| compound | symmetry | method | result |
|---|---|---|---|
| intermetallic Hf3Cu2Ga4 | C2/m | DFT (r2SCAN) | resistivity × MFP, worst axis 24.4 ×10⁻¹⁶ Ω m² |
| Rb2BiTe2 | Cmc21 | r2SCAN+rVV10 | volume 42.4 Å3/atom |